cubic titanium nitride (TiN) (#225), diffusion of interstitial I, in its equilibrium configuration I kicks out a host N atom and occupies its site / PBEsol on rescaled r2SCAN geometries (remark: not checked against measurements; the small cell strains the interstitial, raising its energy; the small cell strains the saddle, raising its energy; a lower path may have been missed) / migration energy for three-dimensional diffusion excluding zero-point energy: 3.99 eV / activation energy for three-dimensional migration including r2SCAN zero-point energy: 3.98 eV